When monoclinic CdCu2GeSSe3 (Cm, monoclinic) is calculated with r2SCAN, the Cu-projected mean phonon frequency is 115 cm^-1, the Cd-projected mean phonon frequency is 96 cm^-1, the Ge-projected mean phonon frequency is 193 cm^-1, the Se-projected mean phonon frequency is 156 cm^-1 and the S-projected mean phonon frequency is 264 cm^-1.